## TiCu2Sb (space group P4/mmm), neutral Ti-on-Sb antisite, 32-atom cell
PBEsol results
density of states within about 0.4 eV of the Fermi level: 0.650 states/eV per atom